First-principles data

crystal	space group	system	method	remark	result
Li4SeO5	C2/c	C on O's site, site 8f at 0.09 0.18 0.93	r2SCAN with HSE06 band edges	further charges may be stable	transition level above valence band (+2/+1) 0.99 eV; transition level below conduction band (+2/+1) 3.81 eV; transition level above valence band (+1/0) 2.72 eV; transition level below conduction band (+1/0) 2.09 eV
CuLuSrS3	Cmcm, no. 63	zirconium atom occupying a lutetium lattice site	r2SCAN with HSE06 band edges	further charges may be stable	transition level above valence band (+1/0) 1.64 eV; transition level below conduction band (+1/0) 0.63 eV
AgIrS2O8	C2/m, no. 12	missing iridium atom	r2SCAN with HSE06 band edges	further charges may be stable	transition level above valence band (-2/-3) 1.87 eV; transition level below conduction band (-2/-3) 1.76 eV
m-ZrO2	-	pair made of an aluminum atom occupying a zirconium lattice site and a silicon atom occupying a zirconium lattice site	PBE0	the host may rearrange around Al_Zr–Si_Zr(+1)	transition level above valence band (+1/0) 1.03 eV
Bi14O36Se5	C2, no. 5	missing bismuth atom, on the 4c site with fractional coordinates (0.24, 0, 0.82)	r2SCAN with HSE06 band edges	-	transition level above valence band (+1/-3) 1.64 eV; transition level below conduction band (+1/-3) 2.22 eV
WLu2O6	P2/c, no. 13	missing oxygen atom, Wyckoff position 4g (0.35, 0.03, 0.07)	r2SCAN with HSE06 band edges	further charges may be stable	transition level above valence band (+2/+1) 3.55 eV; transition level below conduction band (+2/+1) 1.17 eV; transition level above valence band (+1/0) 3.73 eV; transition level below conduction band (+1/0) 0.99 eV
AlAg2BSe4	I-4, no. 82	magnesium atom occupying an aluminum lattice site	r2SCAN with HSE06 band edges	-	transition level above valence band (0/-1) 0.21 eV; transition level below conduction band (0/-1) 2.15 eV
Al2Ag2SeS3	C2, no. 5	sulfur on the aluminum site	HSE	-	transition level above valence band (-1/-2) 2.30 eV; transition level below conduction band (-1/-2) 0.62 eV; transition level above valence band (-2/-3) 2.36 eV; transition level below conduction band (-2/-3) 0.56 eV
CuSCN	P63mc	F on S's site	HSE	further charges may be stable	transition level above valence band (0/-1) 0.91 eV; transition level below conduction band (0/-1) 2.29 eV
Zn4TeSe3	P-43m, no. 215	selenium on the zinc site	r2SCAN+rVV10 with HSE06 band edges	further charges may be stable	transition level above valence band (+2/+1) 0.09 eV; transition level below conduction band (+2/+1) 2.04 eV; transition level above valence band (+1/0) 0.40 eV; transition level below conduction band (+1/0) 1.73 eV; transition level above valence band (0/-2) 1.50 eV; transition level below conduction band (0/-2) 0.63 eV
IrPS	P213, no. 198	chlorine atom occupying a sulfur lattice site	DD-RSH-CAM	-	transition level above valence band (+1/0) 2.10 eV; transition level below conduction band (+1/0) 0.42 eV
MgO	-	interstitial iron	r2SCAN with HSE06 band edges	further charges may be stable	transition level above valence band (+3/+2) 1.36 eV; transition level below conduction band (+3/+2) 5.18 eV; transition level above valence band (+2/+1) 3.47 eV; transition level below conduction band (+2/+1) 3.07 eV; transition level above valence band (+1/0) 5.32 eV; transition level below conduction band (+1/0) 1.23 eV